Calculated properties

Ba4CuPdO6 [#12] was studied in PET-OMat-S (machine-learned potential), where its Voigt–Reuss–Hill shear modulus equals 39.43 GPa, its E_Hill equals 102.0 GPa, its Poisson's ratio from the Hill-averaged bulk and shear moduli equals 0.294, its polycrystalline longitudinal elastic wave velocity v_l equals 4.629 km/s, its polycrystalline transverse sound velocity equals 2.501 km/s and its Θ_D (elastic) equals 317.7 K.

Within PET-OMat-S (machine-learned potential), Ba2SiS2Se2 [#11] is found to have a Voigt–Reuss–Hill shear modulus of 13.69 GPa, an E_Hill of 35.06 GPa, a Poisson's ratio from the Hill-averaged bulk and shear moduli of 0.281, a polycrystalline longitudinal elastic wave velocity v_l of 3.283 km/s, a polycrystalline transverse sound velocity of 1.813 km/s and a Θ_D (elastic) of 193.8 K.

Within PET-OMat-S (machine-learned potential), LuIrF6 [#148] is found to have a Voigt–Reuss–Hill shear modulus of 17.13 GPa, an E_Hill of 39.65 GPa, an elastic stiffness c11 of 42.83 GPa, an elastic stiffness c12 of -7.42 GPa, an elastic stiffness c13 of 17.85 GPa and an elastic stiffness c33 of 45.27 GPa.

Cs3SO4F [#215] was studied in SevenNet-0 (machine-learned potential), where its Voigt–Reuss–Hill shear modulus equals 10.48 GPa, its E_Hill equals 27.40 GPa, its elastic stiffness c11 equals 36.94 GPa, its elastic stiffness c12 equals 16.98 GPa, its elastic stiffness c44 equals 10.83 GPa and its Poisson's ratio from the Hill-averaged bulk and shear moduli equals 0.307.

Within PBEsol, K2CrH5 [P4/mmm] (remark: not the ground state) is found to have a Voigt–Reuss–Hill shear modulus of 15.15 GPa, an E_Hill of 36.96 GPa, an elastic stiffness c11 of 43.18 GPa, an elastic stiffness c12 of 4.12 GPa, an elastic stiffness c13 of 9.12 GPa and an elastic stiffness c33 of 75.31 GPa.

NaCdClBr2 [#11] was studied in MACE-MPA-0 (machine-learned potential), where its Voigt–Reuss–Hill shear modulus equals 6.05 GPa, its E_Hill equals 15.85 GPa, its Poisson's ratio from the Hill-averaged bulk and shear moduli equals 0.309, its polycrystalline longitudinal elastic wave velocity v_l equals 2.435 km/s, its polycrystalline transverse sound velocity equals 1.279 km/s and its Θ_D (elastic) equals 137.5 K.

rocksalt caesium bromide was studied in PET-OMAD-S (machine-learned potential), where its Voigt–Reuss–Hill shear modulus equals 5.51 GPa, its E_Hill equals 14.36 GPa, its elastic stiffness c11 equals 28.61 GPa, its elastic stiffness c12 equals 3.80 GPa, its elastic stiffness c44 equals 2.98 GPa and its max. Γ phonon freq. (computed cell) equals 73.07 cm-1. When CsBr (Pm-3m) is measured, the shear modulus is 8.8 GPa and the Young's modulus is 22.2 GPa (polycrystal, 300 K, Hill average computed from single-crystal elastic constants).

YSc2In3TeS5 [Cm] was studied in MACE-MPA-0 (machine-learned potential), where its Voigt–Reuss–Hill shear modulus equals 10.81 GPa, its E_Hill equals 24.90 GPa, its max. Γ phonon freq. (computed cell) equals 310.5 cm-1, its Poisson's ratio from the Hill-averaged bulk and shear moduli equals 0.152, its polycrystalline longitudinal elastic wave velocity v_l equals 2.511 km/s and its polycrystalline transverse sound velocity equals 1.609 km/s.

Within PET-MAD-S 1.6 (machine-learned potential), YRh2Ga3 [#191] is found to have a Voigt–Reuss–Hill shear modulus of 61.73 GPa, an E_Hill of 158.8 GPa, an elastic stiffness c11 of 181.3 GPa, an elastic stiffness c12 of 74.25 GPa, an elastic stiffness c13 of 93.53 GPa and an elastic stiffness c33 of 251.2 GPa.

Within PBEsol, ZnB2GeO6 [#148] is found to have a Voigt–Reuss–Hill shear modulus of 84.39 GPa, an E_Hill of 218.4 GPa, an elastic stiffness c11 of 393.6 GPa, an elastic stiffness c12 of 140.0 GPa and an elastic stiffness c13 of 92.14 GPa.

Within PET-MAD-S 1.6 (machine-learned potential), CsTlAg2Br3Cl [#1] is found to have a Voigt–Reuss–Hill shear modulus of 4.75 GPa, an E_Hill of 12.55 GPa, a max. Γ phonon freq. (computed cell) of 262.9 cm-1, a Poisson's ratio from the Hill-averaged bulk and shear moduli of 0.322, a polycrystalline longitudinal elastic wave velocity v_l of 1.911 km/s and a polycrystalline transverse sound velocity of 0.980 km/s.

Within MACE-MPA-0 (machine-learned potential), CaNiAlSi2 [#119] is found to have a Voigt–Reuss–Hill shear modulus of 61.45 GPa, an E_Hill of 154.5 GPa, an elastic stiffness c11 of 178.7 GPa, an elastic stiffness c12 of 46.17 GPa, an elastic stiffness c13 of 77.30 GPa and an elastic stiffness c33 of 205.1 GPa.

Within MACE-MPA-0 (machine-learned potential), InAu2Bi [#6] (remark: doubtful: it relaxed to a cell whose proportions differ from the given one's by over 8%) is found to have a Voigt–Reuss–Hill shear modulus of 9.25 GPa, an E_Hill of 26.47 GPa, a Poisson's ratio from the Hill-averaged bulk and shear moduli of 0.431, a polycrystalline longitudinal elastic wave velocity v_l of 2.461 km/s, a polycrystalline transverse sound velocity of 0.856 km/s and a Θ_D (elastic) of 101.0 K.

Within PET-OMAD-S (machine-learned potential), Ti5Cu [#65] (remark: doubtful: it relaxed to a cell whose proportions differ from the given one's by over 8%) is found to have a Voigt–Reuss–Hill shear modulus of 35.29 GPa, an E_Hill of 95.44 GPa, a Poisson's ratio from the Hill-averaged bulk and shear moduli of 0.352, a polycrystalline longitudinal elastic wave velocity v_l of 5.363 km/s, a polycrystalline transverse sound velocity of 2.563 km/s and a Θ_D (elastic) of 343.4 K.

Within EAM (force field), Mg3Pd6AgAu2 [#12] is found to have a Voigt–Reuss–Hill shear modulus of 30.62 GPa, an E_Hill of 84.85 GPa, a max. Γ phonon freq. (computed cell) of 332.5 cm-1, a Poisson's ratio from the Hill-averaged bulk and shear moduli of 0.385, a polycrystalline longitudinal elastic wave velocity v_l of 4.029 km/s and a polycrystalline transverse sound velocity of 1.740 km/s.

YSc2In3Se6 [#12] was studied in PBEsol, where its Voigt–Reuss–Hill shear modulus equals 27.00 GPa, its E_Hill equals 67.70 GPa, its Poisson's ratio from the Hill-averaged bulk and shear moduli equals 0.254, its polycrystalline longitudinal elastic wave velocity v_l equals 3.865 km/s, its polycrystalline transverse sound velocity equals 2.221 km/s and its Θ_D (elastic) equals 250.5 K.

Pb2Sn2Se2TeS [Cm] was studied in vdW-DF2, where its Voigt–Reuss–Hill shear modulus equals 11.01 GPa, its E_Hill equals 28.85 GPa, its max. Γ phonon freq. (computed cell) equals 171.5 cm-1, its Poisson's ratio from the Hill-averaged bulk and shear moduli equals 0.310, its polycrystalline longitudinal elastic wave velocity v_l equals 2.584 km/s and its polycrystalline transverse sound velocity equals 1.356 km/s.

Within PET-MAD-S 1.6 (machine-learned potential), Mg2Zn3Se4Te [#160] is found to have a Voigt–Reuss–Hill shear modulus of 22.47 GPa, an E_Hill of 58.67 GPa, an elastic stiffness c11 of 85.19 GPa, an elastic stiffness c12 of 33.12 GPa, an elastic stiffness c13 of 29.52 GPa and an elastic stiffness c33 of 98.44 GPa.

Within PBEsol, RbGaF4 [#123] is found to have a Voigt–Reuss–Hill shear modulus of 18.05 GPa, an E_Hill of 49.18 GPa, an elastic stiffness c11 of 178.8 GPa, an elastic stiffness c12 of 15.48 GPa and an elastic stiffness c13 of 21.09 GPa.

Y2ScInN4 [#160] was studied in PET-OMAD-S (machine-learned potential), where its Voigt–Reuss–Hill shear modulus equals 99.99 GPa, its E_Hill equals 251.7 GPa, its elastic stiffness c11 equals 326.9 GPa, its elastic stiffness c12 equals 105.7 GPa, its elastic stiffness c13 equals 94.62 GPa and its elastic stiffness c33 equals 319.2 GPa.

Within SevenNet-0 (machine-learned potential), Ga2FeAsS3 [#8] (remark: not the ground state) is found to have a Voigt–Reuss–Hill shear modulus of 14.61 GPa, an E_Hill of 36.78 GPa, a Poisson's ratio from the Hill-averaged bulk and shear moduli of 0.259, a polycrystalline longitudinal elastic wave velocity v_l of 3.454 km/s, a polycrystalline transverse sound velocity of 1.971 km/s and a Θ_D (elastic) of 228.9 K.

Sc2SeS [#194] was studied in MACE-MPA-0 (machine-learned potential), where its Voigt–Reuss–Hill shear modulus equals 48.98 GPa, its E_Hill equals 122.6 GPa, its elastic stiffness c11 equals 136.1 GPa, its elastic stiffness c12 equals 47.97 GPa, its elastic stiffness c13 equals 57.82 GPa and its elastic stiffness c33 equals 142.7 GPa.

Within PBEsol, Ba2CaF6 [#71] is found to have a Voigt–Reuss–Hill shear modulus of 24.54 GPa, an E_Hill of 65.66 GPa, a Poisson's ratio from the Hill-averaged bulk and shear moduli of 0.338, a polycrystalline longitudinal elastic wave velocity v_l of 4.663 km/s and a polycrystalline transverse sound velocity of 2.308 km/s.

Within PET-MAD-S 1.6 (machine-learned potential), B5N2As3 [#44] is found to have a Voigt–Reuss–Hill shear modulus of 114.1 GPa, an E_Hill of 286.0 GPa, a Poisson's ratio from the Hill-averaged bulk and shear moduli of 0.253, a polycrystalline longitudinal elastic wave velocity v_l of 8.327 km/s, a polycrystalline transverse sound velocity of 4.786 km/s and a Θ_D (elastic) of 729.1 K.